Calculated properties

Formula  Case  Functional  Remark  Result
gaseous Ni(CO)(OH2)  name: aqua(carbonyl)nickel  ωB97M-V//ωB97X-D3(BJ)  not checked against measurements  adiabatic electron affinity 0.11 eV
TS3 for Si–N cleavage by HF in the SiCN cluster model Si(CH$_3$)$_2$(NH$_2$)-NHSiH$_3$ in aqueous solution  3 further explicit waters, etchant at 1 mol/L, associative path; at this point: Si-N breaks and H transfer  ωB97M-V/SMD//B3LYP-D4  -  Si–N(leaving group) Wiberg bond index 0.32; IAO atomic charge at the Si centre 1.65 e; leaving N atom charge (IAO) -0.95 e